DFT results

the reaction Rh(MeCp)* + H* → Rh* + MeCpH* on Rh(211), MeCpH: 1-methylcyclopentadiene by RPBE//rev-vdW-DF2 (remark: the saddle is only one stage's, and another may be higher; the barrier may be too low, as DFT didn't follow the whole path; DFT didn't follow the whole path) => activation barrier with respect to the separately adsorbed reactants 1.66 eV